DFT results

PBEsol gives HfZrV2C3N (P2/m) (remark: doubtful: the cells may differ in a second way, such as a distortion that only some of them made, so their differences needn't come from the stated change) a DOS near EF (about ±0.4 eV) of 0.401 states/eV per atom and an excess enthalpy over a mechanical mixture of R-3m Hf2V2C3N and R-3m Zr2V2C3N of -0.039 meV/atom.
MS0 gives Si substituting for P (site 5 of 5) in In4Al2P5Sb (P1) (1 in 10) (remark: doubtful: the k-mesh, or the interpolation on it, may be too coarse) a total spin magnetic moment of the cell of 0.333 μB and a max. atomic spin moment ms of 0.051 μB.